DFT results

- the reaction Ir(cyclo[CCH2CH2CHCHCH2CH2CH])(Cp)* → Ir(Cp)* + cyclo[CCH2CH2CHCHCH2CH2CH]* on Ir(211): harmonic transition-state theory on optB88-vdW//rev-vdW-DF2 (remark: the same calculation in rev-vdW-DF2 missed its lab check on barriers; the barrier may be far too high, as the path may not begin at the reactant's lowest pose) base-10 logarithm of the forward reaction rate constant in s⁻¹ at 200 °C 3.8, base-10 logarithm of the forward reaction rate constant in s⁻¹ at 300 °C 5.5, base-10 logarithm of the forward reaction rate constant in s⁻¹ at 400 °C 6.8, log10 of the reverse reaction rate per site in s⁻¹ at unit coverages and 300 °C -1.2
- reaction CNH* → CN* + H* on Al/Ni-terminated NiAl(110) precovered with 6.4 CN per nm², cell cross-section 0.94 nm^2: harmonic transition-state theory on r²SCAN+rVV10//rev-vdW-DF2 (remark: the same calculation in rev-vdW-DF2 missed its lab check on clean surfaces' barriers; the layer rearranges into a higher form than its reference, and a lower one may exist) base-10 logarithm of the forward reaction rate constant in s⁻¹ at 200 °C -2.8, base-10 logarithm of the forward reaction rate constant in s⁻¹ at 300 °C -0.1, base-10 logarithm of the forward reaction rate constant in s⁻¹ at 400 °C 1.8, log10 of the reverse reaction rate per site in s⁻¹ at unit coverages and 300 °C 2.6
- CH3O(ads) → CH3(ads) + O(ads) on hexagonal MoSi2(10-11) (Si termination): harmonic transition-state theory on r²SCAN+rVV10//rev-vdW-DF2 (remark: the same calculation in rev-vdW-DF2 missed its lab check on barriers) base-10 logarithm of the forward reaction rate constant in s⁻¹ at 200 °C -5.2, base-10 logarithm of the forward reaction rate constant in s⁻¹ at 300 °C -1.9, base-10 logarithm of the forward reaction rate constant in s⁻¹ at 400 °C 0.4, log10 of the reverse reaction rate per site in s⁻¹ at unit coverages and 300 °C -10.7
- Ni(NO)(ads) → Ni(ads) + NO(ads) on Ni(111): harmonic transition-state theory on r²SCAN+rVV10//rev-vdW-DF2 (remark: the same calculation in rev-vdW-DF2 missed its lab check on barriers; a ligand is bound by another atom than usual) base-10 logarithm of the forward reaction rate constant in s⁻¹ at 200 °C 10.4, base-10 logarithm of the forward reaction rate constant in s⁻¹ at 300 °C 10.8, base-10 logarithm of the forward reaction rate constant in s⁻¹ at 400 °C 11.2